{"formula": "Au8Ag3In2", "sg": "Cmmm, orthorhombic", "case": "neutral Ag-on-In antisite, 26-site supercell, all Δμ = 0 relative to the elemental phases", "xc": "BEEF-vdW", "remark": "doubtful: it includes the strain energy of another functional's geometry", "E_form [eV]": 0.37}
{"formula": "Mo3Zn2N", "sg": "P4132", "xc": "DFT-LDA", "remark": "doubtful: it includes the strain energy of another functional's geometry", "formation energy per atom [eV/atom]": -0.34}